Compound, Symmetry, Method, Result, measured
In8N5Sb3, Pm, PBE, density 5.906 g/cm^3; mean nearest-neighbour distance 2.302 Å; cell parameter a 8.821 Å; lattice constant b 3.717 Å; c-axis lattice parameter 11.65 Å; angle between the a and c axes of the conventional cell 94.63 degrees, -
ordered Sn0.5Ge0.25Si0.25O2, I-4, LDA, density 6.591 g/cm^3; mean nearest-neighbour distance 1.781 Å; cell parameter a 4.721 Å; c-axis lattice parameter 10.54 Å; avg. NN distance at the Sn site (8 neighbors) 2.170 Å, -
AlN (aluminum nitride), -, PBE, density 3.197 g/cm^3; mean nearest-neighbour distance 1.903 Å; cell parameter a 3.130 Å; c-axis lattice parameter 5.018 Å; avg. NN distance at the Al site (4 neighbors) 1.906 Å, "density = 3.26 g/cm³ (2H), a = 3.11, c = 4.98 Å (bulk)"
CGaGeTa, P3m1, PBE, density 7.955 g/cm^3; mean nearest-neighbour distance 2.219 Å; cell parameter a 3.348 Å; c-axis lattice parameter 14.42 Å; avg. 1NN shell distance (Ta site) 2.052 Å, -